Calculated properties

Formula, Space group, Functional, Cell volume per atom [A^3/atom]
LaCoPdSi₂, I-4m2, DFT-PBEsol, 16.8